With PBE0-D3(BJ)/SMD//B3LYP-D4 with 12 explicit outer waters, we obtain for the ionization of [Bi(OH)3(H2O)] in water to its conjugate base [Bi(OH)4]⁻ and H⁺ (remark: the same calculation in ωB97M-V/SMD missed its lab check; the method's mean absolute error on like measurements is 2.2 log units) a pK_a at 25 °C of 10.7.

With ωB97X-D3(BJ), we obtain for the gas-phase oxidative addition Pt(acac)2 + NH3 → PtH(acac)2(NH2) (acac: acetylacetonate) (remark: a species has a lower, rearranged form) a net atomic charge of Pt in the product from Hirshfeld population analysis of 0.59 e.

Calculations on the decomposition of surface-bound N2O to surface-bound NO and nitrogen adatom on Co(0001) with rev-vdW-DF2 (remark: this method missed its lab check) yield an activation barrier relative to the adsorbed reactant of 0.32 eV and a TS energy vs. gas-phase reactant of -0.50 eV.

With DFT (LDA), we obtain for a (110) SrTiO3/BaTiO3 perovskite SL (1 and 3 cation planes in turn, stress-free, space group Pm, pseudocubic axes a ≤ b, single domain at 0 K and fixed strain) (remark: the same calculation in r2SCAN+rVV10 missed its lab check; the cell is polar, so this may be a frozen ferroelectric's response; omits the quantum motion that keeps real SrTiO3 non-polar) a smallest principal static dielectric constant ε_s,min of 78.8, a second-largest eigenvalue of the total (electronic + ionic) dielectric tensor of 141 and a maximum principal static relative permittivity of 227.

With HSE06-D3(BJ)//r²SCAN+rVV10, we obtain for HfI4 adsorbed on a full inhibitor layer of aniline (bound by aniline + OH* → C6H6N* + H2O; 4.2 per nm²) on amorphous HfO2 with 6.7 OH per nm² (1.19 nm² cell) (remark: not checked against measurements; one patch of a glass that a learned potential made) a molecular ΔE_ads (negative for binding) of -0.84 eV.

Calculations on the hafnium-magnesium pair (Hf_Si–Mg_Si) in beta-silicon nitride (charge -2, C1 but nearly Cs symmetry, local vibrational mode: the 3rd highest of 4, mostly of atoms other than the defect's Mg) with PBEsol at r²SCAN's lattice (remark: may lie within the host's longitudinal optical band) yield a harmonic vibrational wavenumber of 1170 cm⁻¹.

Calculations on Me-amd adsorbed on Al/Rh-terminated RhAl(110) (Me-amd: N,N'-dimethylacetamidinate) with rev-vdW-DF2 yield a minimum adsorbate–surface N–Al distance of 1.93 Å, a minimum adsorbate–surface N–Rh distance of 2.14 Å, a longest C-N bond length in the adsorbate of 1.46 Å and a C–C bond length in the adsorbate of 1.51 Å.

Calculations on bis(ethylcyclopentadienyl)ruthenium adsorbed on a full inhibitor layer of pyridine (bound by pyridine → C5H4N* + ½ H2; 4.6 per nm²), less one molecule per cell, on bare Mo(110) (1.54 nm² cell) with transition-state theory on optB88-vdW//r²SCAN+rVV10 (remark: not checked against measurements; with estimated vibrations) yield an Arrhenius desorption activation energy of the intact molecule at 250 °C of 0.99 eV, a log10[k_des,mol (s⁻¹)] at 150 °C of 6.5, a log10[k_des,mol (s⁻¹)] at 250 °C of 8.7 and a log10[k_des,mol (s⁻¹)] at 350 °C of 10.2.

Calculations on N on O's site in amorphous Ga-Zn oxide (Ga:Zn = 5:1) (at an O site originally bonded to Ga at 1.83 Å, Ga at 1.86 Å, Ga at 1.93 Å) with HSE06 (relaxed in HSE06) (remark: a learned potential made the glass; not checked against measurements, and a related check on crystals missed; one site in one model; includes a lasting rearrangement of the glass) yield a U_eff of 0.24 eV.

Calculations on an O atom (bonded to 3 In at 2.04 to 2.11 Å) in amorphous InGaZnO4 of low density (5.53 g/cm³) (defect-free, quenched sample 2) with LAK on r²SCAN geometries (remark: such values missed their lab check; a learned potential made the glass) yield a ¹⁷O quadrupole coupling C_Q (eQV_zz/h) of 4.70 MHz.

Calculations on the polar dissociation of an isolated GaCl2(OCH2CF3) molecule by electron impact to isomerized GaCl(OCH2CF3)⁺ and Cl⁻ with ωB97M-V//ωB97X-D3(BJ) (remark: not checked against measurements) yield a thermodynamic threshold (T = 0 K) of 8.18 eV.

With PBE0-D3(BJ)//ωB97X-D3(BJ), we obtain for the gas-phase dissociation Co(O2CH) → Co + O2CH (remark: not checked against measurements) a bond strength (BDE, 0 K) of 3.74 eV.

Calculations on the etch step Cl2(g) → 2 Cl (together on the site's own Si), with the surface's Ge-Si (the named bond) and Si-Cl parted (the first reaction of Cl2 near the Si-Ge back bond of (*Ge)(*Si)SiCl2; once the site has reacted with 1 Cl2) on Si0.5Ge0.5(100) (2×1) reconstruction with one Cl on each atom of the dimers (surface unit cell of 1.22 nm²) with HSE06-D3(BJ)//r²SCAN+rVV10 with a ωB97M-V cluster correction (remark: not checked against measurements; includes the strain of a crowded layer; one random arrangement of the alloy) yield an E_ads before reaction (negative = bound) of -0.21 eV and a reaction energy with the separated reactants as the zero of energy of -2.33 eV.

With optB88-vdW//rev-vdW-DF2, we obtain for the reaction Sc(Me-amd)* → Sc(CH3NC(CH3)NCH2)* + H* on Al/Sc-terminated Al3Sc(111) (Me-amd: N,N'-dimethylacetamidinate) (remark: the same calculation in rev-vdW-DF2 missed its lab check) an activation barrier relative to the adsorbed reactant of 1.01 eV.

With PBE0-D3(BJ)//ωB97X-D3(BJ), we obtain for the gas-phase dissociative electron attachment e⁻ + MoO2(NMe2)2 → MoO2(NMe2) + NMe2⁻ (remark: not checked against measurements) a thermodynamic threshold (T = 0 K) of 2.89 eV.

With scalar-relativistic r²SCAN, we obtain for an isolated pair of neutral Al and Fe atoms (lowest electronic state found, spin-unrestricted) a ⟨S**2⟩ at r = 0.45 Å of 0.76, a ⟨S**2⟩ at r = 0.5 Å of 0.76, a ⟨S**2⟩ at r = 0.6 Å of 0.76, a ⟨S**2⟩ at r = 0.7 Å of 0.76, a ⟨S**2⟩ at r = 0.8 Å of 0.77 and a ⟨S**2⟩ at r = 0.9 Å of 0.76.

Calculations on an O atom (bonded to 3 In and 1 Zn; 3.31 Å from the defect) at an O vacancy (charge 0; the missing O was bonded to 1 In and 3 Zn; nearest metals Zn at 1.4 Å, Zn at 1.8 Å, Zn at 1.9 Å, In at 2.3 Å and Zn at 3.0 Å) in amorphous In-Zn-O with In:Zn = 1:1 with HSE06 on r²SCAN geometries (remark: such values missed their lab check; a learned potential made the glass) yield a ¹⁷O quadrupole coupling C_Q (eQV_zz/h) of 2.17 MHz.

Calculations on wurtzite GaN with Y on 50% of the cation sites (stress-free, one quasi-random Ga24Y24N48 cell, single domain) with DFT (LDA) (remark: not checked against measurements) yield a piezoelectric coefficient e33 of 2.69 C/m², a piezoelectric coefficient e31 of -0.71 C/m², a piezoelectric coefficient e15 of -0.23 C/m² and an e31,f of -2.65 C/m².

Calculations on CH2NH* → CHNH* + H* on the Si-terminated CoSi2(111) surface with RPBE//rev-vdW-DF2 (remark: not checked against measurements) yield a ΔE_r (each adsorbed species calculated separately) of 0.15 eV.

Calculations on an ordered monolayer of the thiol C2H6S (R-SH → RS* + ½ H2, R = ethyl) on unmodified copper (111) (molecules packed at 4.55 per nm², 1 to a cell) with r²SCAN+rVV10 on rev-vdW-DF2 geometries (remark: this kind of calculation missed its lab check; without the metal adatoms that real thiolates bind; such changes were mostly too negative) yield a work-function modification Δϕ due to the coating of -1.33 eV.

With RPBE//rev-vdW-DF2, we obtain for the CH3CH2CH2CH3–MoSi2(110) adsorption system (tetragonal substrate, molybdenum/silicon surface termination) (remark: the same calculation in rev-vdW-DF2 missed its lab check) an E_ads (negative if bound) of 0.35 eV and a formation energy relative to CH4(g) and H2(g) of 2.74 eV.

With DFT-PBEsol, we obtain for vacancy-compensated Sr-doped HfO2 (monoclinic, P21/c) with 3.12% Sr on cation sites and 1.56% vacancies on O sites (ε_xx = ε_yy = +1% referred to the polar phase's (111) plane, this phase's own lowest-energy orientation, one SQS realization, Hf31SrO63) (remark: not checked against measurements) an energy relative to the polar orthorhombic Pca2_1 film of 23.8 meV per formula unit.

Calculations on Si(NH2)2(g) dissociating to Si(NH2)(g) and NH2(g) with ωB97M-V//ωB97X-D3(BJ) (remark: not checked against measurements) yield a bond strength (BDE, 0 K) of 4.34 eV.

With LAK + Boltzmann transport with a constant mean free path, we obtain for SrRu2P2 (space group I4/mmm) (r2SCAN structure) (remark: the same calculation in r2SCAN missed its lab check) a low-field Hall coefficient R_0 for H ∥ a at T = 295 K of 4.46 ×10⁻¹⁰ m³/C, a low-field ordinary Hall coeff. (295 K, B ∥ c, n-type negative) of -2.64 ×10⁻¹⁰ m³/C and a directionally averaged low-field Hall coefficient R_0 at T = 295 K of 2.09 ×10⁻¹⁰ m³/C.

With RPBE, we obtain for W on Al's site in B2 NiAl (space group Pm-3m) (remark: not checked against measurements) a diagonal component of the isotropic elastic dipole tensor, P_11 = P_22 = P_33 (positive for lattice expansion) of 4.4 eV.

Calculations on the gas-phase protolysis Ir(MeCp)(cod) + HCOOH → Ir(HCOO)(cod) + MeCpH (MeCpH: 1-methylcyclopentadiene, cod: 1,5-cyclooctadiene) with ωB97X-D3(BJ) yield a length of the reacting Ir–C bond in the first reactant of 2.20 Å, a MBO(Ir–C) for the reacting bond in the first reactant of 1.95, an atomic charge of Ir in the first reactant from Hirshfeld population analysis of 0.19 e, a H–O bond length (reacting bond, second reactant) of 0.97 Å and a Mayer bond order of the reacting H-O bond in the second reactant of 0.95.

With ωB97M-V//ωB97X-D3(BJ), we obtain for the polar dissociation of an isolated CH3CF3 molecule to CF3⁻ and CH3⁺ by electron impact (parent molecule: 1,1,1-trifluoroethane) (remark: not checked against measurements) a thermodynamic threshold (T = 0 K) of 12.33 eV.

Calculations on w-GaN:B with B at 16.7% of cation sites ((0001) film, ε_xx = ε_yy = 0%, single SQS cell (Ga40B8N48), lowest unconstrained switching pathway found, 48 f.u. switched) with HSE06 on r²SCAN+rVV10 geometries yield a theoretical energy band gap (at the transition state) of 3.59 eV.

With PBEsol ΔSCF on r²SCAN+rVV10 geometries, we obtain for an F atom (bonded to 3 Ru of the surface) of the adsorbed product of the step MoF6 → MoF5* + F* on Ru(0001) (clean surface) (adsorbate coverage of 0.99 per nm²) (remark: not checked against measurements; the product may have lower forms) a F 1s core-electron binding energy shift (ΔCEBE) relative to F bound to Mo in an isolated MoF6 molecule once the adsorbate-free substrate's work function is added of -4.59 eV.

With TASK on r²SCAN geometries, we obtain for β-phase Ga2O3 (C2/m) at a doping level of 1.6×10²¹ cm⁻³ (Ge substituting for 4.17% of the Ga atoms) (ordered neutral dopants, site CN = 4 (O neighbors), undoped-host lattice (r2SCAN), site sym. m, w/o SOC) (remark: the same calculation in HSE06 missed its lab check; another form is close in energy, and other methods may prefer it) a theoretical doping-induced band gap change between the host-like band edges of -0.167 eV.

Calculations on sulfur replacing carbon at the silicon-core 90° Shockley partial basal dislocation in silicon carbide (space group P6_3mc) (4H polytype, Burgers vector 1/3⟨1-100⟩, line along ⟨11-20⟩, glide plane (0001), core structure: glide set, with the double-period reconstruction, one defect per 12.3 Å of line) with DFT (r2SCAN) yield a nearest-neighbor distance of S at the dislocation core, charge state +2 of 2.21 Å, a Loewdin partial charge of the sulfur atom at the dislocation core, for overall defect charge +2 of -0.08 e, a separation between the most favourable binding site and the centre of the dislocation core in charge state +2 of 3.1 Å and a percentage excess in Voronoi volume, in the pristine core, at its preferred site in charge state +2 of 13.0 %.

Calculations on a gold interstitial in diamond cubic silicon (overall spin moment 1 μB when the defect charge is 0, 0 μB when it is -1, metastable arrangement when it is -1) with DFT (r2SCAN) (remark: one charge is never the lowest (negative U); one charge would lose its carrier to a band; such barriers missed their lab check, and real ones can be far lower) yield a classical electron-capture energy barrier from the crossing of the configuration-coordinate curves, initial charge 0 of 0.01 eV and an activation barrier for capture of an electron at charge 0, Marcus model of 0.01 eV.